- gas-phase conversion of RhH(CO)4 to Rh(CH3S)(CO)4 via protonolysis by CH3SH with release of H2: r²SCAN-D4 on a saddle from the learned potential OrbMol-v2 (remark: not checked against measurements; DFT didn't confirm this saddle) transition-state electronic energy relative to the separated reactants (singlet path) 273.3 kJ/mol
- SiH2N(CH3)2 + HF abstraction channel of the gas-phase F + SiH3N(CH3)2 reaction: r²SCAN-D4 on a saddle from the learned potential OrbMol-v2 (remark: not checked against measurements; DFT didn't confirm this saddle) transition-state electronic energy relative to the separated reactants (doublet path) -0.3 kJ/mol
- the gas-phase oxidative addition Ni(CO)3 + HBr → NiHBr(CO)3: PW6B95-D3(BJ) on a saddle from the learned potential OrbMol-v2 (remark: not checked against measurements; DFT didn't confirm this saddle) transition-state electronic energy relative to the separated reactants (singlet path, step 2 of 2) 32.9 kJ/mol
- the gas-phase ligand exchange PtH2(CH3)Cp + AlH3 → PtH3Cp + AlH2(CH3): ωB97M-V on a saddle from the learned potential OrbMol-v2 (remark: not checked against measurements; DFT didn't confirm this saddle) transition-state electronic energy relative to the separated reactants (singlet path, step 2 of 2) -14.8 kJ/mol
- gas-phase oxidative addition Rh(MeCp) + CH4 → RhH(MeCp)(CH3): r²SCAN-D4 on a saddle from the learned potential OrbMol-v2 (remark: not checked against measurements; DFT didn't confirm this saddle) transition-state electronic energy relative to the separated reactants (triplet path, step 1 of 2) 245.4 kJ/mol
- gas-phase conversion of Co(CH2CHCH2)(CO)3 to CoI(CO)3 via protonolysis by HI with release of CH3CHCH2: PBE0-D3(BJ) on a saddle from the learned potential OrbMol-v2 (remark: not checked against measurements; DFT didn't confirm this saddle) transition-state electronic energy relative to the separated reactants (triplet path) 79.8 kJ/mol
- the gas-phase ligand exchange Zr(C2H5)Cl3 + Zn(C2H5)2 → Zr(C2H5)2Cl2 + Zn(C2H5)Cl: r²SCAN-D4 on a saddle from the learned potential OrbMol-v2 (remark: not checked against measurements; DFT didn't confirm this saddle) transition-state electronic energy relative to the separated reactants (singlet path) -17.5 kJ/mol
- gas-phase ligand exchange Rh(acac)(cod) + AlH(CH3)2 → RhH(cod) + Al(acac)(CH3)2, acac: acetylacetonate, cod: 1,5-cyclooctadiene: ωB97M-V on a saddle from the learned potential OrbMol-v2 (remark: not checked against measurements; DFT didn't confirm this saddle) transition-state electronic energy relative to the separated reactants (singlet path, step 2 of 2) -128.2 kJ/mol
- gas-phase ligand-exchange reaction SiCl(CH2CH3)(CH3)2 + Zn(C2H5)2 → SiCl(CH2CH3)2(CH3) + Zn(C2H5)(CH3): r²SCAN-D4 on a saddle from the learned potential OrbMol-v2 (remark: not checked against measurements; DFT didn't confirm this saddle) transition-state electronic energy relative to the separated reactants (singlet path) 159.1 kJ/mol
- gas-phase ligand-exchange reaction In(C2H5)(CH3)2 + Zn(C2H5)2 → In(C2H5)2(CH3) + Zn(C2H5)(CH3): r²SCAN-D4 on a saddle from the learned potential OrbMol-v2 (remark: not checked against measurements; DFT didn't confirm this saddle) transition-state electronic energy relative to the separated reactants (singlet path) -32.5 kJ/mol
- Al(CH3CH)(C2H5)2 + HCl abstraction channel of the gas-phase Cl + Al(C2H5)3 reaction: r²SCAN-D4 on a saddle from the learned potential OrbMol-v2 (remark: not checked against measurements; DFT didn't confirm this saddle) transition-state electronic energy relative to the separated reactants (doublet path) -92.6 kJ/mol
- gas-phase ligand-exchange reaction WOF4 + TiCl4 → WOClF3 + TiCl3F: r²SCAN-D4 on a saddle from the learned potential OrbMol-v2 (remark: not checked against measurements; DFT didn't confirm this saddle) transition-state electronic energy relative to the separated reactants (singlet path, step 2 of 2) -19.3 kJ/mol